Within BEEF-vdW, a neutral Vac_V center in CN2VW2 [P-6m2] (24-atom supercell, elemental reference states) is found to have a formation energy of 2.38 eV. Within DFT-HSE06, a neutral V_Nb center (site 5 of 5) in intermetallic Nb14WFe [P4/mmm] (32-atom supercell, elemental reference states) (remark: doubtful: it includes the strain energy of another functional's geometry) is found to have a formation energy of 1.29 eV. A neutral V_Ga center in titanium gallium carbide (Ti3GaC) [Pm-3m] (40-atom supercell, elemental reference states) was studied in PET-OMat-S (machine-learned potential), where its formation energy equals 3.47 eV. Within rSCAN, a neutral V_Se center in lead selenide (PbSe) [P-3m1] (lead-rich, 36 atoms/cell) (remark: doubtful: the cells may differ in a second way, such as a distortion that only some of them made, so their differences needn't come from the stated change) is found to have a formation energy of 0.80 eV. A neutral V_Nb center in tantalum niobium nitride (Ta5NbN3) [R3] (36-atom supercell, elemental reference states) was studied in DFT-PBEsol, where its formation energy equals 2.48 eV. A neutral V_Lu center in intermetallic LuPtSn [P31m] (27-atom supercell, elemental reference states) was studied in PET-OMat-S (machine-learned potential), where its formation energy equals 3.08 eV. Within DFT-r2SCAN, a neutral Zn_Tl center in thallium zinc chloride (TlZnCl3) [Cc] (30-atom supercell, elemental reference states) is found to have a formation energy of 2.07 eV. A neutral Ga_In center in magnesium indium gallium telluride (MgInGaTe4) [I-4] (35-atom supercell, elemental reference states) was studied in r2SCAN+SOC (remark: doubtful: it includes the strain energy of another functional's geometry), where its formation energy equals 0.18 eV. A neutral Co-on-Zn antisite in Sc4CoZnGa2 [R-3m] (32-atom cell, from the pure elements) was studied in vdW-DF-cx (remark: doubtful: it includes the strain energy of another functional's geometry), where its formation energy equals 0.63 eV. Within PET-OMat-S (machine-learned potential), a neutral As vacancy (site 3 of 5) in GaAl7As8 [Amm2] (64-atom cell, from the pure elements) is found to have a formation energy of 3.66 eV. A neutral La_i center in intermetallic LaPd7 [Fm-3m] (palladium-rich, 32 atoms/cell) was studied in DFT-HSE06 (remark: doubtful: it includes the strain energy of another functional's geometry), where its formation energy equals 5.90 eV. Within SOGGA, a neutral Se_Te center (site 3 of 5) in ordered Sb2Se0.5Te2.5 [Cm] (30-atom supercell, elemental reference states) (remark: doubtful: it includes the strain energy of another functional's geometry) is found to have a formation energy of -0.17 eV.